Computed values

Task: estimate the DFT-LDA result for tetragonal Sr₂IrH₅ (I4mm, tetragonal) (+1.2% axial strain in the [001] direction) (remark: without LO-TO splitting).
Answer: top zone-centre optical mode 1975 1/cm

Task: estimate the r2SCAN+rVV10 result for monoclinic CaMnCl₆ (C2, monoclinic).
Answer: heat of formation -1.79 eV/atom

Q: What does evGW@r2SCAN give for rhombohedral SrBi₂SnO₆ (R3, rhombohedral) (under 4 GPa pressure)?
A: The calculated E_g^dir is 4.393 eV.

Task: estimate the r2SCAN meta-GGA result for tetragonal AuPd (I4₁/amd, tetragonal).
Answer: DOS near E_F (about ±0.2 eV) 0.567 states/eV per atom, isotropically averaged Drude plasma energy 4.678 eV, Drude plasma frequency for light polarized in the basal plane 4.673 eV, c-axis Drude plasma frequency 4.689 eV, direction-averaged ρλ 17.54 10⁻¹⁶ Ω m² and resistivity–mean free path product in the basal plane 17.73 10⁻¹⁶ Ω m²

Task: estimate the GGA-PBEsol result for tetragonal LiAg₄Br₅ (I4/m, tetragonal).
Answer: calculated E_gap 0.86 eV

Q: What does GGA-PBEsol give for orthorhombic W₂TaSi₆ (Fmmm, orthorhombic)?
A: The lowest zone-centre optic mode frequency (negative when imaginary) is 128.7 1/cm, the EPC constant λ is 0.217 and the electron mean free path (EMFP) at 300 K is 12.87 nm.

Task: estimate the MACE-MPA-0 (machine-learned potential) result for tetragonal MgSc₂Zr (P4/mmm, tetragonal).
Answer: bulk elastic modulus 51 GPa

Task: estimate the GGA-PBEsol result for orthorhombic InGaAlAs₃ (C222₁, orthorhombic).
Answer: polycrystalline longitudinal sound velocity 4.769 km/s, transverse acoustic velocity v_T in polycrystalline form 2.679 km/s and Debye temperature Θ_D from the average sound velocity 306.1 K